DFT results

Within DFT (PBEsol), hexagonal Ge1 Si1 (P-6m2) is found to have a lowest zone-center optical phonon frequency (negative if imaginary) of 51.35 cm^-1, an average lattice thermal conductivity at 300 K of 36.59 W/(m·K), a 300 K lattice thermal conductivity (LTC) transverse to the c axis of 43.59 W/(m·K), a c-axis κ_lat at 300 K of 22.61 W/(m·K) and an orientation-averaged phonon thermal conductivity at 300 K for isotopically pure material of 39.76 W/(m·K). Within WC, tetragonal Ba1 Se4 W1 (I4_1/amd) (+2% biaxial strain in the (001) plane, other dimensions held) is found to have a calculated E_gap of 1.03 eV. Within BEEF-vdW, rhombohedral Au2 Hf3 Nb3 (R32) is found to have an average volume per atom of 19.2 Å3/atom. hcp Ag (P63/mmc) (+6.75% shear strain between [0001] and [11-20]) was studied in SCC-DFTB (tight binding), where its density of states within about 0.2 eV of the Fermi energy equals 0.346 states/eV per atom, its average Fermi velocity equals 11.23 10⁵ m/s, its ΔE vs. the undeformed cell equals 3.196 meV atom⁻¹ and its shear stress equals 0.789 GPa. Within PET-OMat-S (machine-learned potential), Sn4ZrS9Te (P3m1) (remark: doubtful: it includes the strain energy of another functional's geometry) is found to have an E_form of -0.56 eV atom⁻¹. Within HSE06 hybrid DFT, cubic Ag1 In1 Ti6 (Pm-3) is found to have an E_form of -0.03 eV atom⁻¹. Within MACE-MPA-0 (machine-learned potential), trigonal Ge6 Mo1 Si5 (P3m1) is found to have an average volume per atom of 21.9 Å3/atom. orthorhombic Ca1 O6 Sn2 Sr1 (Pmc2_1) (on the lattice of SrCaPb2O6) was studied in HSE06 hybrid DFT, where its calculated E_gap equals 2.76 eV. Within HSE06 hybrid DFT, inverse perovskite La3InO (+2.25% uniaxial strain along [110], other dimensions held) is found to have a calculated E_gap of 0.00 eV. Measurements on unstrained La3InO (perovskite, Pm-3m) find a band gap of 0 eV (a metal, no gap). monoclinic O6 Sn1 V2 (C2/c) was studied in PET-OMAD-S (machine-learned potential), where its lowest zone-center optical phonon frequency (negative if imaginary) equals 75.47 cm^-1. CuAuIn4 (P4/mmm) was studied in DFT-LDA, where its density of states within about 0.2 eV of the Fermi energy equals 0.346 states/eV per atom. Within GFN1-xTB (tight binding), Ge3PbC4 (P-6m2) (remark: doubtful: it relaxed to a cell whose proportions differ from the given one's by over 8%) is found to have a lowest zone-center optical phonon frequency (negative if imaginary) of -361.1 cm^-1. Within DFT-LDA, tetragonal Ag2 Mg1 Si1 Te4 (I-4) is found to have a me* of 0.10 m_e. Within MACE-MPA-0 (machine-learned potential), monoclinic Ga2 O3 Sc1 Zr6 (C2/m) is found to have an E_form of -1.38 eV atom⁻¹. Within r2SCAN meta-GGA, Sc3In2N5 (I4/mmm) is found to have a me* of 0.34 m_e. rhombohedral Ge1 Sc1 Se3 (R-3) was studied in r2SCAN+D3(BJ), where its maximum zone-centre vibrational frequency of the computational cell equals 331.6 cm^-1. tetragonal Ca2 Ir2 Si1 Zn1 (P4mm) was studied in r2SCAN meta-GGA, where its E_form equals -0.67 eV atom⁻¹. rhombohedral Al2 As5 B1 Ga2 (R3m) (+0.5% biaxial strain in the (10-10) plane) was studied in HSE06 hybrid DFT, where its calculated E_gap equals 0.80 eV. Within HSE12s, YCuZnAl2 (I4mm) (remark: without LO-TO splitting) is found to have a highest optical phonon frequency at Γ of 300 cm^-1. tetragonal Hf1 Ru3 Sc2 (P4/mmm) was studied in DFT (PBEsol), where its average volume per atom equals 16.1 Å3/atom. Within r2SCAN meta-GGA, rhombohedral Ca1 I1 Sb1 Sr1 (R3m) is found to have a density of 4.144 g/cm^3, a ⟨dNN⟩ of 3.252 Å, a lattice parameter a of 4.750 Å, a c lattice constant of 23.16 Å and an average Sb-site bond length (6 nearest neighbors) of 3.180 Å. hexagonal B4 Ti1 Zr1 (P6/mmm) was studied in LAK, where its density of states within about 0.2 eV of the Fermi energy equals 0.130 states/eV per atom. Within PET-MAD-S 1.6 (machine-learned potential), monoclinic Al2 Cu2 S3 Te1 (C2) is found to have a G_Hill of 31.16 GPa, an isotropic Young's modulus in the Voigt–Reuss–Hill (VRH) scheme of 81.79 GPa, a νH of 0.312, a polycrystalline P-wave velocity of 5.254 km s⁻¹, a polycrystalline shear wave velocity of 2.745 km s⁻¹ and a θD from the mean sound velocity of 335.1 K. orthorhombic In2 Mo1 O8 Se1 (Cmmm) was studied in r2SCAN meta-GGA, where its density equals 6.114 g/cm^3, its ⟨dNN⟩ equals 1.953 Å, its lattice parameter a equals 6.636 Å, its lattice parameter b equals 6.917 Å, its c lattice constant equals 6.302 Å and its average Se-site bond length (6 nearest neighbors) equals 2.019 Å.